DFT results

| compound | system | method | remark | result |
|---|---|---|---|---|
| O vacancy near the interface of SiO2 on Si0.75Ge0.25(001) strained to Si | 5.7 Å into the amorphous SiO2 from interface 1, total charge 0, reaction: Si-Si + HF → Si-F + H-Si | DFT (r2SCAN) | one path at one site in one model; not checked against measurements | apparent reaction barrier measured from the isolated neutral site and gaseous HF 1.16 eV; formation energy of the final state from the neutral site and gas-phase HF -2.60 eV |
| adsorbed Al(CH3)3 on Mo(321) with preadsorbed Cl at 7.2 atoms/nm² | 1.11 nm² of surface per periodic cell | rev-vdW-DF2 | this method missed its lab check on clean surfaces; an adsorbed state may be short-lived | adsorption energy E_ads (negative = bound) -0.62 eV; ΔE_ads relative to the clean surface (positive = weaker adsorption) 1.85 eV |